formula  case  method  remark  result
Pca2_1 ZrO2 (001) slab in vacuum (6 cation layers)  polarization along c, 1×2 cell, OH⁻-capped positive face and H⁺-capped negative face with 2 of each per cell, 1 Ce replacing Zr per 53 Å² cell, dopants at the film center  one-shot HSE06 on r2SCAN+rVV10 orbitals and geometries  not checked against measurements  Ce solution energy with fluorite CeO2 as the Ce source and monoclinic ZrO2 as the sink 0.255 eV per Ce
a free-standing (-111) film of 6 cation layers cut from monoclinic (P21/c) Hf0.5Zr0.5O2  Hf and Zr in alternate planes, bare, doped with 1 Ce for Hf per 44 Å² cell, dopants in the outermost cation layer  r2SCAN on r2SCAN+rVV10 geometries  not checked against measurements  Ce solution energy with fluorite CeO2 as the Ce source and monoclinic HfO2 as the sink -0.176 eV per Ce; ΔE_vac(doped) − ΔE_vac(undoped) with ΔE_vac taken as dopant-side face minus far face -0.43 eV
a free-standing (101) film of 6 cation layers cut from anatase (I41/amd) TiO2  2×1 cell, bare, doped with 1 Ce for Ti per 39 Å² cell, dopants in the middle layers  PBEsol on r2SCAN+rVV10 geometries  not checked against measurements  solution energy (taking up fluorite CeO2 and giving off rutile TiO2) 1.903 eV per Ce; size of the change in the vacuum-level discontinuity caused by doping 0.03 eV